compound, symmetry, case, method, remark, result
SbSe2, C2/m, -, "a photodiode's simulation (drift-diffusion, with HSE06's gap and carriers and r2SCAN+rVV10's spectrum)", -, photodetector bandwidth 5.23 GHz; η × f_3dB 3.49 GHz; photocurrent density at saturation 3220.6 A/cm²; QE (λ = 980 nm) 67 %
ordered Ba1.75Sr0.25BiAlO6, P-43m, "wavelength: 580, thickness: 500, diameter: 5, bias: 0, gap: HSE06, bands: semilocal, shift: -0.04", "a photodiode's simulation (drift-diffusion from r2SCAN and HSE06, with an input set by hand)", with an input set by hand, photodetector bandwidth 24.39 GHz; QE (λ = 580 nm) 97 %; η × f_3dB 23.68 GHz; photocurrent density at saturation 2007.2 A/cm²
InSbSe, P2/m, "wavelength: 980, thickness: 1000, diameter: 20, bias: 1, gap: HSE06, bands: semilocal", "a photodiode's simulation (drift-diffusion, with HSE06's gap and AMSET on r2SCAN's bands)", -, photodetector bandwidth 7.48 GHz; QE (λ = 980 nm) 97 %; η × f_3dB 7.24 GHz; photocurrent density at saturation 523.7 A/cm²
YInS2, R-3m, "wavelength: 355, thickness: 2000, diameter: 50, bias: 3, gap: HSE06, bands: semilocal", "a photodiode's simulation (drift-diffusion, with HSE06's gap and AMSET on r2SCAN's bands)", -, photodetector bandwidth 1.64 GHz; QE (λ = 355 nm) 100 %; η × f_3dB 1.64 GHz; photocurrent density at saturation 224.3 A/cm²